Relaxed structures from a DFT study of these cases:
- a Se vacancy with added F near the interface of amorphous HfO2 on monolayer WSe2
- a Se vacancy near the interface of amorphous HfO2 on monolayer WSe2

They can include metastable forms and reference structures, such as a clean host or a free molecule. Learned potentials proposed many of the starting structures, and made any amorphous part.

A periodic cell (FH8Hf50O104Se31W16, charge -3), relaxed in r2SCAN+rVV10:
210
Lattice="13.1978 0 0 0 11.4296 0 0 0 20.1295" pbc="T T T"
Se 5.33 0.632 1.323
Se 8.746 0.643 1.393
Se 1.985 0.641 1.548
Se 0.378 3.526 1.548
Se 3.658 3.467 1.545
Se 6.932 3.458 1.48
Se 10.337 3.51 1.498
Se 5.28 6.355 1.522
Se 8.643 6.37 1.473
Se 7.034 9.241 1.454
Se 10.344 9.22 1.532
Se 11.983 0.657 1.568
Se 2.037 6.377 1.596
Se 11.972 6.364 1.559
Se 0.404 9.225 1.584
Se 3.636 9.313 1.588
W 7.021 11.231 2.974
W 5.203 2.34 3.135
W 8.67 2.501 3.093
W 6.983 5.398 3.118
W 5.353 8.326 3.125
W 8.652 8.28 3.141
W 3.735 11.343 3.147
W 2.002 2.542 3.216
W 11.935 2.569 3.217
W 0.385 5.407 3.242
W 3.678 5.37 3.211
W 10.283 5.413 3.17
W 2.048 8.292 3.248
W 11.951 8.264 3.229
W 10.294 11.135 3.176
W 0.4 11.126 3.262
Se 6.933 3.389 4.707
Se 6.973 9.38 4.73
Se 8.559 0.652 4.782
Se 10.224 3.502 4.824
Se 5.362 6.396 4.774
Se 8.598 6.362 4.805
Se 3.777 9.377 4.815
Se 2.113 0.676 4.918
Se 11.91 0.662 4.89
Se 3.703 3.391 4.874
Se 0.369 3.507 4.904
Se 2.055 6.358 4.891
Se 11.905 6.351 4.889
Se 0.398 9.215 4.921
Se 10.261 9.229 4.853
F 6.002 0.732 6.282
H 2.994 5.878 6.973
H 5.906 6.626 7.018
O 5.469 3.459 7.293
H 8.495 7.126 7.286
H 0.392 0.35 7.498
O 3.556 6.117 7.728
O 0.145 10.866 7.724
O 0.956 2.078 7.78
O 10.964 2.551 7.82
O 6.18 6.319 7.899
Hf 5.985 1.656 7.963
O 8.423 7.767 8.009
O 2.827 9.389 8.211
O 4.024 0.96 8.33
O 8.004 1.369 8.516
O 13.094 5.034 8.53
Hf 12.698 3.145 8.616
O 1.05 7.677 8.557
Hf 5.038 4.692 8.732
O 11.951 8.656 8.932
Hf 2.414 1.903 9.09
O 3.188 3.8 9.146
O 10.694 6.402 9.062
Hf 3.003 7.519 9.114
Hf 0.678 9.663 9.114
O 6.025 11.165 9.066
Hf 9.926 2.042 9.341
Hf 10.029 8.268 9.332
Hf 4.072 10.501 9.306
O 5.017 8.526 9.361
Hf 6.842 7.51 9.477
O 8.782 3.766 9.632
Hf 12.754 6.694 9.576
O 5.823 2.978 9.747
O 9.892 11.244 9.719
O 2.098 11.403 9.817
O 8.139 9.221 9.893
Hf 7.814 11.257 9.916
O 11.834 1.354 10.177
O 0.869 2.953 10.233
O 6.506 5.564 10.205
O 4.052 6.03 10.247
O 11.302 3.644 10.353
Hf 9.928 5.19 10.633
O 1.622 6.248 10.616
O 2.266 9.043 10.639
O 8.827 7.049 10.761
O 13.07 10.575 10.934
Hf 7.287 3.307 11.019
Hf 2.399 4.386 10.985
O 8.376 1.452 11.146
O 3.18 2.107 11.14
O 13.129 8.031 11.216
O 10.516 9.005 11.245
Hf 11.192 11.148 11.294
O 11.593 6.067 11.427
O 4.264 10.765 11.387
O 6.404 7.869 11.609
O 7.058 10.507 11.728
Hf 12.664 2.676 11.779
Hf 1.714 10.986 11.85
Hf 5.249 6.082 11.897
Hf 1.735 7.744 12.146
Hf 8.462 8.771 12.089
O 8.889 4.343 12.159
Hf 4.381 1.294 12.446
O 6.285 1.926 12.36
O 0.907 4.237 12.387
O 3.793 4.664 12.392
O 6.366 4.468 12.513
O 3.831 7.809 12.488
O 11.222 1.312 12.616
Hf 5.293 9.385 12.62
O 0.745 1.233 12.655
Hf 11.712 7.663 12.674
O 9.367 10.662 12.906
Hf 7.638 0.528 13.164
O 1.38 9.485 13.176
O 11.796 3.729 13.327
O 2.946 0.166 13.383
O 9.755 8.064 13.54
O 0.447 7.096 13.614
O 7.182 8.952 13.742
O 11.948 9.494 13.746
O 5.594 11.298 13.653
O 8.583 2.247 13.843
Hf 7.848 4.22 13.939
O 3.67 2.475 14.007
Hf 0.05 5.047 14.12
O 7.984 6.223 14.126
O 5.243 6.303 14.077
Hf 10.562 2.404 14.216
O 11.445 6.199 14.174
Hf 4.255 4.361 14.428
Hf 1.846 1.517 14.473
O 2.658 5.611 14.557
O 4.83 9.001 14.634
O 0.658 3.105 14.823
Hf 10.25 9.978 14.795
O 10.522 0.574 15.104
O 6.212 3.851 15.062
Hf 6.646 7.55 15.111
Hf 0.353 9.326 15.127
O 7.677 0.014 15.155
O 9.606 4.266 15.16
Hf 9.754 6.479 15.186
Hf 3.517 7.3 15.234
O 1.159 11.245 15.446
Hf 5.604 10.746 15.601
O 2.187 8.678 15.767
O 10.168 8.307 16.002
O 11.471 2.609 16.095
O 13.15 5.143 16.131
O 11.935 10.154 16.197
O 5.189 7.124 16.419
O 2.249 2.083 16.479
O 4.184 3.998 16.53
O 7.938 6.842 16.473
O 13.113 7.847 16.645
O 6.667 9.367 16.619
O 6.024 1.141 16.707
O 3.969 11.093 16.801
O 8.082 2.87 16.881
Hf 0.21 3.2 16.895
Hf 8.217 0.789 17.029
O 2.946 6.549 17.031
O 9.548 10.653 16.973
Hf 11.39 0.573 17.05
Hf 6.147 3.384 17.065
O 10.185 5.835 17.128
Hf 10.069 3.729 17.262
Hf 1.915 0.123 17.399
O 0.045 1.171 17.592
Hf 12.394 6.147 17.834
Hf 1.706 7.972 17.808
O 9.931 1.659 17.926
Hf 10.629 8.988 17.866
O 6.425 5.124 18.032
Hf 3.163 3.119 18.094
O 11.882 4.113 18.14
Hf 4.702 6.437 18.222
O 1.375 9.913 18.262
O 1.366 3.76 18.372
Hf 8.118 6.403 18.36
Hf 5.019 0.52 18.493
O 7.266 0.03 18.607
O 8.809 8.388 18.626
Hf 6.976 9.405 18.625
O 5.166 2.607 18.655
O 3.058 1.13 18.782
O 11.372 7.521 18.84
O 11.469 10.675 18.766
O 8.963 4.548 18.92
O 0.802 6.586 18.852
O 6.416 7.459 18.904
O 3.586 8.024 18.927
O 3.561 4.97 19.125
O 5.15 10.047 19.084
H 4.063 8.865 19.171
H 12.309 10.614 19.242
H 2.65 5.298 19.272
H 8.473 3.986 19.542

A periodic cell (FH8Hf50O104Se31W16, charge -2, net moment 1 μB), relaxed in r2SCAN+rVV10:
210
Lattice="13.1978 0 0 0 11.4296 0 0 0 20.1295" pbc="T T T"
Se 5.35 0.645 1.348
Se 8.718 0.64 1.434
Se 3.674 3.465 1.533
Se 6.956 3.477 1.473
Se 10.34 3.496 1.516
Se 5.295 6.359 1.52
Se 8.657 6.371 1.494
Se 7.041 9.227 1.461
Se 10.344 9.218 1.538
Se 2.024 0.623 1.555
Se 11.988 0.647 1.563
Se 0.393 3.51 1.552
Se 2.045 6.37 1.592
Se 11.979 6.352 1.566
Se 0.409 9.214 1.582
Se 3.651 9.294 1.571
W 6.99 11.182 3.024
W 5.279 2.403 3.111
W 8.646 2.526 3.118
W 6.987 5.4 3.13
W 5.352 8.323 3.133
W 3.786 11.272 3.147
W 2.039 2.531 3.211
W 11.949 2.55 3.223
W 0.398 5.397 3.241
W 3.692 5.369 3.207
W 10.297 5.401 3.182
W 2.061 8.287 3.246
W 8.657 8.282 3.161
W 11.957 8.255 3.232
W 10.306 11.128 3.187
W 0.413 11.115 3.256
Se 6.947 3.418 4.74
Se 8.57 0.647 4.785
Se 10.243 3.491 4.837
Se 5.361 6.393 4.78
Se 8.614 6.356 4.813
Se 3.783 9.349 4.834
Se 6.973 9.339 4.77
Se 11.931 0.649 4.896
Se 2.144 0.654 4.895
Se 3.735 3.39 4.855
Se 0.397 3.492 4.898
Se 2.064 6.35 4.884
Se 11.922 6.342 4.894
Se 0.408 9.208 4.92
Se 10.276 9.226 4.867
F 6.003 0.767 6.25
H 2.916 5.832 7.03
H 5.854 6.633 7.031
O 5.442 3.459 7.281
H 8.476 7.094 7.294
H 0.367 0.368 7.517
O 3.534 6.12 7.719
O 0.125 10.877 7.718
O 0.934 2.097 7.782
O 10.971 2.522 7.837
O 6.151 6.309 7.897
Hf 5.966 1.654 7.961
O 8.395 7.759 7.993
O 2.806 9.397 8.202
O 4.001 0.965 8.317
O 7.99 1.358 8.503
O 13.083 5.058 8.505
Hf 12.684 3.177 8.631
O 1.031 7.688 8.557
Hf 5.011 4.686 8.735
O 11.93 8.662 8.923
O 10.671 6.412 9.04
O 6.005 11.165 9.045
Hf 2.394 1.909 9.089
O 3.157 3.809 9.149
Hf 2.986 7.527 9.113
Hf 0.653 9.673 9.115
Hf 10.002 8.28 9.316
O 4.993 8.529 9.344
Hf 4.054 10.504 9.297
Hf 9.91 2.025 9.354
Hf 6.819 7.5 9.471
O 8.769 3.754 9.615
Hf 12.726 6.71 9.569
O 5.803 2.967 9.73
O 9.875 11.217 9.734
O 2.075 11.41 9.809
O 8.105 9.213 9.871
Hf 7.798 11.248 9.903
O 0.835 2.945 10.248
O 6.489 5.54 10.203
O 4.041 6.041 10.238
O 11.757 1.352 10.275
O 11.297 3.66 10.348
Hf 9.906 5.194 10.605
O 1.606 6.258 10.618
O 2.243 9.056 10.636
O 8.789 7.045 10.735
O 13.047 10.587 10.939
Hf 7.268 3.31 11.006
Hf 2.362 4.39 10.995
O 8.373 1.45 11.133
O 3.157 2.107 11.136
O 13.106 8.041 11.209
O 10.484 8.988 11.231
Hf 11.157 11.12 11.349
O 11.56 6.083 11.409
O 4.253 10.768 11.375
O 6.373 7.863 11.592
O 7.048 10.501 11.716
Hf 12.629 2.669 11.811
Hf 1.691 11.011 11.838
Hf 5.224 6.077 11.89
O 8.858 4.356 12.13
Hf 1.708 7.755 12.138
Hf 8.431 8.753 12.073
O 6.271 1.912 12.322
Hf 4.37 1.29 12.429
O 0.872 4.254 12.393
O 3.756 4.679 12.395
O 6.325 4.449 12.516
O 3.802 7.814 12.476
Hf 5.263 9.377 12.614
O 0.744 1.255 12.667
O 11.242 1.258 12.739
Hf 11.681 7.667 12.665
O 9.36 10.671 12.889
Hf 7.625 0.528 13.138
O 1.348 9.511 13.174
O 2.935 0.17 13.374
O 11.776 3.723 13.357
O 9.725 8.053 13.514
O 0.429 7.115 13.622
O 5.588 11.3 13.643
O 7.137 8.938 13.72
O 11.892 9.536 13.684
O 8.546 2.255 13.817
Hf 7.838 4.231 13.918
O 3.677 2.478 13.996
Hf 0.033 5.059 14.138
O 7.97 6.231 14.096
O 5.22 6.309 14.066
O 11.434 6.203 14.163
Hf 10.522 2.409 14.254
Hf 4.268 4.361 14.425
Hf 1.859 1.536 14.469
O 2.658 5.597 14.589
O 4.783 9.002 14.636
O 0.68 3.137 14.843
Hf 10.206 10.035 14.793
O 6.225 3.873 15.068
O 9.594 4.266 15.146
Hf 6.632 7.536 15.098
Hf 0.321 9.396 15.067
O 7.705 11.348 15.122
Hf 9.74 6.491 15.163
O 10.237 0.652 15.288
Hf 3.486 7.29 15.254
O 1.193 11.245 15.445
Hf 5.622 10.726 15.577
O 2.054 8.601 15.778
O 10.148 8.345 15.945
O 11.494 2.602 16.102
O 11.913 10.293 16.053
O 13.143 5.19 16.163
O 7.94 6.819 16.445
O 5.178 7.102 16.411
O 2.271 2.082 16.48
O 4.207 3.983 16.525
O 6.061 1.13 16.649
O 6.688 9.329 16.582
O 12.887 8.007 16.82
O 3.994 11.074 16.801
Hf 8.295 0.776 16.947
O 8.12 2.857 16.867
Hf 0.232 3.217 16.901
Hf 11.394 0.579 17.136
Hf 6.184 3.393 17.063
O 10.204 5.836 17.101
O 2.937 6.578 17.07
O 9.599 10.603 17.15
Hf 10.082 3.726 17.262
Hf 1.948 0.142 17.403
O 0.075 1.189 17.6
Hf 1.678 8.003 17.832
Hf 10.805 8.909 17.794
Hf 12.369 6.117 17.912
O 9.957 1.683 17.99
O 6.437 5.13 18.039
Hf 3.202 3.119 18.089
O 11.89 4.093 18.171
Hf 4.728 6.474 18.234
Hf 8.161 6.421 18.335
O 1.381 9.949 18.305
Hf 5.079 0.504 18.445
O 1.405 3.775 18.369
O 7.304 0.048 18.542
O 5.213 2.59 18.644
O 8.875 8.356 18.58
Hf 7.089 9.421 18.555
O 11.706 10.561 18.715
O 3.107 1.129 18.779
O 8.991 4.557 18.918
O 0.804 6.607 18.877
O 11.286 7.419 18.934
O 6.458 7.487 18.887
O 3.593 8.081 18.912
H 12.636 10.453 18.984
O 3.605 4.978 19.125
H 4.102 8.914 19.13
O 5.244 10.052 19.081
H 2.686 5.296 19.238
H 8.481 3.981 19.508

A periodic cell (FH8Hf50O104Se31W16, charge -4, net moment 1 μB), relaxed in r2SCAN+rVV10:
210
Lattice="13.1978 0 0 0 11.4296 0 0 0 20.1295" pbc="T T T"
Se 5.262 0.628 1.329
Se 8.744 0.624 1.373
Se 7.001 3.476 1.42
Se 3.65 3.425 1.535
Se 10.346 3.501 1.508
Se 5.273 6.313 1.482
Se 11.976 6.348 1.549
Se 8.637 6.384 1.458
Se 3.583 9.193 1.52
Se 10.324 9.215 1.544
Se 6.983 9.313 1.5
Se 1.984 0.598 1.551
Se 11.98 0.628 1.585
Se 0.396 3.484 1.556
Se 2.016 6.329 1.594
Se 0.378 9.191 1.577
W 7.013 11.406 3.027
W 5.373 2.407 3.073
W 8.672 2.469 3.088
W 6.986 5.385 3.097
W 5.261 8.256 3.104
W 8.629 8.28 3.135
W 3.732 11.09 3.088
W 2.025 2.492 3.219
W 11.945 2.552 3.22
W 3.688 5.342 3.187
W 0.373 5.37 3.242
W 10.291 5.426 3.162
W 2.027 8.248 3.243
W 11.937 8.238 3.232
W 10.271 11.13 3.188
W 0.398 11.081 3.259
Se 6.992 3.412 4.726
Se 6.908 9.407 4.666
Se 8.587 0.67 4.85
Se 3.771 3.358 4.81
Se 10.231 3.501 4.807
Se 5.359 6.354 4.763
Se 8.586 6.365 4.789
Se 3.753 9.272 4.848
Se 2.161 0.586 4.866
Se 11.918 0.641 4.888
Se 0.39 3.466 4.904
Se 2.056 6.309 4.879
Se 11.905 6.33 4.896
Se 0.38 9.18 4.923
Se 10.234 9.213 4.851
F 6 0.711 6.311
H 3.045 5.928 6.934
H 5.93 6.627 7.008
O 5.486 3.467 7.306
H 8.497 7.161 7.276
H 0.407 0.341 7.473
O 3.558 6.124 7.737
O 0.153 10.87 7.735
O 0.97 2.079 7.783
O 10.963 2.568 7.822
O 6.188 6.333 7.9
Hf 5.992 1.663 7.968
O 8.431 7.782 8.018
O 2.831 9.397 8.224
O 4.034 0.966 8.346
O 8.006 1.383 8.533
O 13.098 5.035 8.549
Hf 12.707 3.142 8.609
O 1.054 7.683 8.566
Hf 5.047 4.705 8.734
O 11.955 8.665 8.943
Hf 2.423 1.909 9.095
O 10.701 6.409 9.073
Hf 3.007 7.523 9.116
Hf 0.687 9.669 9.12
O 6.03 11.175 9.088
O 3.2 3.805 9.153
Hf 9.932 2.058 9.343
Hf 10.036 8.275 9.341
Hf 4.077 10.508 9.319
O 5.023 8.536 9.369
Hf 6.847 7.524 9.479
O 8.785 3.779 9.643
Hf 12.76 6.699 9.585
O 9.897 11.264 9.721
O 5.827 2.994 9.763
O 2.105 11.411 9.828
O 8.148 9.233 9.907
Hf 7.819 11.27 9.929
O 11.859 1.364 10.152
O 0.88 2.963 10.232
O 6.51 5.585 10.208
O 4.054 6.039 10.256
O 11.303 3.648 10.358
Hf 9.936 5.199 10.646
O 1.627 6.254 10.625
O 2.273 9.051 10.647
O 8.839 7.06 10.775
O 13.076 10.583 10.94
Hf 7.293 3.313 11.03
Hf 2.412 4.394 10.989
O 8.373 1.461 11.159
O 3.186 2.112 11.15
O 13.135 8.041 11.221
O 10.524 9.024 11.255
Hf 11.203 11.166 11.282
O 11.602 6.074 11.436
O 4.267 10.77 11.401
O 6.412 7.881 11.619
O 7.061 10.518 11.742
Hf 12.677 2.687 11.772
Hf 5.258 6.093 11.905
Hf 1.718 10.991 11.861
Hf 8.47 8.785 12.101
O 8.901 4.349 12.172
Hf 1.744 7.752 12.153
O 6.285 1.94 12.381
O 0.919 4.236 12.389
O 3.81 4.664 12.394
Hf 4.383 1.299 12.46
O 6.383 4.485 12.517
O 3.838 7.816 12.502
O 11.211 1.339 12.58
Hf 5.303 9.395 12.639
O 0.742 1.236 12.661
Hf 11.723 7.672 12.686
O 9.365 10.67 12.925
Hf 7.636 0.538 13.182
O 1.383 9.49 13.182
O 11.801 3.739 13.32
O 2.944 0.174 13.394
O 0.454 7.083 13.602
O 9.764 8.075 13.55
O 5.59 11.302 13.669
O 7.194 8.962 13.756
O 11.965 9.482 13.783
O 8.598 2.252 13.855
O 3.67 2.482 14.017
Hf 7.857 4.229 13.954
Hf 0.054 5.051 14.121
O 7.988 6.232 14.145
O 5.254 6.31 14.083
Hf 10.577 2.41 14.21
O 11.45 6.207 14.181
Hf 4.261 4.366 14.435
Hf 1.845 1.525 14.487
O 2.663 5.613 14.548
O 4.844 9.007 14.648
O 0.65 3.105 14.823
Hf 10.254 9.982 14.81
O 10.632 0.566 15.053
O 6.215 3.851 15.063
Hf 6.656 7.567 15.135
O 7.66 0.053 15.168
O 9.612 4.278 15.164
Hf 9.761 6.494 15.201
Hf 3.53 7.3 15.231
Hf 0.36 9.335 15.158
O 1.155 11.259 15.46
Hf 5.597 10.757 15.632
O 2.207 8.681 15.751
O 10.175 8.315 16.024
O 11.467 2.623 16.095
O 13.155 5.146 16.128
O 11.947 10.141 16.258
O 5.196 7.124 16.424
O 2.247 2.101 16.485
O 4.187 4.009 16.537
O 7.948 6.858 16.492
O 13.146 7.827 16.618
O 6.021 1.152 16.739
O 6.66 9.389 16.654
O 3.96 11.115 16.809
O 8.078 2.88 16.88
Hf 0.21 3.211 16.901
O 9.541 10.677 16.885
Hf 11.396 0.589 17.034
O 2.952 6.535 17.017
Hf 8.204 0.796 17.054
Hf 6.145 3.39 17.073
O 10.198 5.843 17.13
Hf 10.066 3.741 17.263
Hf 1.911 0.137 17.418
O 0.04 1.188 17.599
Hf 12.394 6.16 17.825
Hf 1.718 7.961 17.797
O 9.926 1.668 17.909
Hf 10.607 9.026 17.896
O 6.434 5.131 18.032
Hf 3.158 3.136 18.111
O 11.883 4.123 18.136
Hf 4.706 6.43 18.226
O 1.407 9.901 18.23
O 1.36 3.773 18.377
Hf 8.116 6.419 18.384
Hf 5.013 0.543 18.534
O 7.267 0.035 18.635
O 8.796 8.414 18.635
O 5.163 2.63 18.666
Hf 6.951 9.416 18.695
O 3.051 1.151 18.792
O 0.801 6.588 18.844
O 11.386 7.554 18.817
O 11.349 10.745 18.771
O 8.97 4.561 18.917
O 6.411 7.462 18.912
O 3.598 8.028 18.891
O 3.555 4.981 19.127
H 4.066 8.877 19.134
O 5.115 10.057 19.084
H 2.652 5.309 19.314
H 8.502 4.005 19.564
H 11.859 10.916 19.576

A periodic cell (FH8Hf50O104Se31W16, charge -2, net moment 1 μB), relaxed in HSE06+D3(BJ):
210
Lattice="13.1978 0 0 0 11.4296 0 0 0 20.1295" pbc="T T T"
Se 5.326 0.659 1.375
Se 8.7 0.657 1.436
Se 3.656 3.483 1.542
Se 6.93 3.489 1.484
Se 10.32 3.508 1.516
Se 5.269 6.369 1.534
Se 8.631 6.381 1.5
Se 7.007 9.235 1.477
Se 10.319 9.229 1.539
Se 2.005 0.635 1.557
Se 11.972 0.66 1.564
Se 0.374 3.523 1.551
Se 2.026 6.381 1.596
Se 11.954 6.366 1.557
Se 0.39 9.226 1.583
Se 3.624 9.305 1.58
W 6.979 11.193 3.018
W 5.256 2.425 3.109
W 8.627 2.543 3.108
W 6.963 5.414 3.124
W 5.321 8.329 3.132
W 8.634 8.291 3.148
W 3.754 11.28 3.143
W 2.018 2.545 3.199
W 11.93 2.563 3.207
W 0.374 5.411 3.224
W 3.672 5.383 3.204
W 10.276 5.414 3.165
W 2.036 8.297 3.238
W 11.934 8.267 3.213
W 0.394 11.126 3.243
W 10.287 11.141 3.169
Se 6.93 3.435 4.721
Se 6.954 9.347 4.745
Se 8.561 0.661 4.76
Se 3.708 3.404 4.837
Se 10.226 3.506 4.809
Se 5.342 6.404 4.768
Se 8.597 6.368 4.788
Se 10.256 9.238 4.834
Se 3.751 9.357 4.815
Se 2.117 0.67 4.87
Se 11.911 0.66 4.864
Se 0.376 3.505 4.867
Se 2.038 6.359 4.863
Se 11.899 6.355 4.861
Se 0.379 9.219 4.892
F 6.036 0.758 6.268
H 2.946 5.848 7.013
H 5.875 6.635 7.038
O 5.448 3.454 7.285
H 8.496 7.1 7.312
H 0.392 0.345 7.523
O 3.551 6.121 7.711
O 0.159 10.853 7.709
O 0.953 2.082 7.783
O 10.966 2.547 7.821
O 6.169 6.318 7.901
Hf 5.972 1.657 7.971
O 8.42 7.758 8.012
O 2.823 9.387 8.216
O 4.016 0.957 8.329
O 7.997 1.362 8.513
O 13.083 5.037 8.512
Hf 12.694 3.154 8.617
O 1.05 7.674 8.564
Hf 5.028 4.689 8.734
O 11.947 8.639 8.933
Hf 2.408 1.903 9.096
O 10.687 6.395 9.06
Hf 3.005 7.519 9.112
Hf 0.674 9.653 9.111
O 6.018 11.172 9.061
O 3.179 3.802 9.15
Hf 9.918 2.039 9.335
Hf 10.023 8.256 9.342
O 5.01 8.526 9.349
Hf 4.069 10.499 9.309
Hf 6.834 7.51 9.484
O 8.779 3.756 9.636
Hf 12.75 6.689 9.577
O 5.833 2.983 9.73
O 9.882 11.246 9.722
O 2.103 11.402 9.832
O 8.136 9.217 9.888
Hf 7.81 11.254 9.912
O 11.81 1.353 10.194
O 0.859 2.947 10.232
O 6.497 5.566 10.209
O 4.054 6.036 10.239
O 11.302 3.644 10.347
Hf 9.927 5.186 10.625
O 1.622 6.235 10.622
O 2.26 9.037 10.64
O 8.828 7.052 10.759
O 13.059 10.573 10.925
Hf 7.285 3.302 11.025
Hf 2.391 4.37 10.998
O 8.369 1.447 11.139
O 3.184 2.126 11.137
O 13.129 8.021 11.216
O 10.511 9.008 11.249
Hf 11.181 11.146 11.295
O 11.581 6.072 11.417
O 4.282 10.76 11.382
O 6.398 7.871 11.601
O 7.074 10.502 11.731
Hf 12.655 2.657 11.781
Hf 5.243 6.083 11.896
Hf 1.69 10.968 11.854
O 8.864 4.351 12.144
Hf 1.733 7.729 12.14
Hf 8.469 8.775 12.092
O 6.281 1.912 12.347
Hf 4.377 1.284 12.434
O 0.898 4.21 12.394
O 3.787 4.681 12.393
O 6.348 4.457 12.525
O 3.831 7.808 12.497
O 11.231 1.292 12.636
Hf 5.299 9.381 12.622
O 0.739 1.221 12.658
Hf 11.717 7.651 12.676
O 9.37 10.657 12.92
Hf 7.639 0.528 13.161
O 1.376 9.465 13.183
O 11.777 3.711 13.318
O 2.935 0.17 13.362
O 0.452 7.038 13.581
O 9.762 8.071 13.551
O 5.592 11.294 13.646
O 7.182 8.946 13.733
O 8.585 2.25 13.828
O 11.966 9.468 13.76
Hf 7.855 4.224 13.934
O 3.672 2.471 13.996
Hf 0.019 5.021 14.112
O 7.995 6.221 14.138
O 5.263 6.31 14.073
Hf 10.557 2.388 14.225
O 11.436 6.192 14.169
Hf 4.288 4.353 14.416
Hf 1.849 1.525 14.462
O 2.717 5.599 14.588
O 4.847 9.001 14.639
O 0.638 3.089 14.831
Hf 10.28 9.966 14.794
O 10.497 0.569 15.128
O 6.237 3.853 15.076
Hf 6.65 7.55 15.101
Hf 0.374 9.34 15.136
O 7.658 0.026 15.158
O 9.601 4.258 15.166
Hf 9.756 6.479 15.194
Hf 3.539 7.297 15.237
O 1.185 11.248 15.449
Hf 5.61 10.756 15.594
O 2.196 8.669 15.769
O 10.189 8.305 16.011
O 11.463 2.601 16.108
O 13.142 5.137 16.125
O 11.944 10.167 16.189
O 5.206 7.119 16.42
O 2.253 2.082 16.474
O 4.209 3.979 16.526
O 7.948 6.878 16.472
O 13.135 7.854 16.65
O 6.658 9.387 16.629
O 6.037 1.146 16.718
O 3.99 11.105 16.815
O 8.092 2.864 16.91
Hf 0.205 3.204 16.9
Hf 8.221 0.786 17.032
O 2.97 6.569 17.048
O 9.55 10.648 16.997
Hf 11.388 0.567 17.061
Hf 6.158 3.384 17.072
O 10.164 5.826 17.134
Hf 10.072 3.723 17.275
Hf 1.918 0.139 17.399
O 0.048 1.173 17.588
Hf 12.407 6.161 17.824
Hf 1.719 7.984 17.81
O 9.935 1.652 17.94
Hf 10.612 8.99 17.875
O 6.438 5.132 18.032
Hf 3.173 3.12 18.079
O 11.886 4.125 18.139
Hf 4.712 6.446 18.221
Hf 8.123 6.407 18.344
O 1.381 9.925 18.259
O 1.38 3.755 18.366
Hf 5.028 0.52 18.482
O 7.271 0.025 18.614
Hf 6.969 9.406 18.614
O 5.173 2.602 18.662
O 8.802 8.393 18.656
O 3.07 1.139 18.784
O 0.804 6.602 18.85
O 11.367 7.517 18.831
O 11.514 10.652 18.768
O 8.967 4.56 18.941
O 6.424 7.459 18.919
O 3.602 8.033 18.945
O 3.575 4.969 19.126
O 5.163 10.064 19.127
H 12.404 10.542 19.122
H 2.663 5.292 19.242
H 4.084 8.871 19.169
H 8.462 3.992 19.533
